GdRuGe [Pnma] | r²SCAN | mean Bader effective charge QB of Gd 1.44 e | mean Bader effective charge QB of Ru -0.94 e | mean Bader effective charge QB of Ge -0.50 e
Tb3Si2S8I [C2/c] | r²SCAN | formation energy from the elements -1.6 eV per atom
Co2NiP [I-4] | r²SCAN | mean Bader effective charge QB of Co 0.24 e | mean Bader effective charge QB of Ni 0.03 e | mean Bader effective charge QB of P -0.51 e
Cu5Au [Amm2] | r²SCAN | mean Cu Bader volume 11.7 Å3 | mean Au Bader volume 17.4 Å3